DFT results

Task: estimate the rev-vdW-DF2 result for Al(C₂H₅)₃Br on Al-terminated D0₂₃-ZrAl₃(110).
Answer: shortest bond from adsorbate Br to surface Al 2.51 Å, shortest bond from adsorbate C to surface Al 2.49 Å, Al-Br bond length within the adsorbate 2.60 Å, longest Al-C bond length within the adsorbate 2.04 Å and longest C-C bond length within the adsorbate 1.54 Å